Simulation summary

According to DFT-PBEsol, Hf₃Ru₂Cu (space group P4/mmm) (remark: doubtful) has a resistivity ρ at 300 K of 23.6 μΩ cm.
At the DFT-r2SCAN level, IrNi (space group P4/mmm) (lattice fixed to that of IrRh) shows a magnetization M of 0.91 μ_B/atom.
According to PET-OMat-S (machine-learned potential), NiAuAl₂ (space group R3m) has a bulk modulus K of 118 GPa.
According to LAK, CaBe5As4 (space group P-3m1) (remark: doubtful: it includes the strain energy of another functional's geometry) has a formation energy per atom of -0.21 eV atom⁻¹.